amorphous Al2O3 surface at a coverage of 7.2 OH per nm², surface Al atom (bonded to 5 O, and to N of the adsorbate; 1.9 Å below the adsorbate-free surface's top heavy atom) beside intact adsorbed 1,2,4-triazole, adsorbed at an areal density of 0.90/nm²; r2SCAN+rVV10 (remark: one small patch, and a learned potential made the glass; the surface is metastable, as it has a lower form); shortest Al-O bond distance 1.82 angstrom; Al-O bond length (max) 2.14 angstrom; Al–N bond length to the adsorbate 2.02 angstrom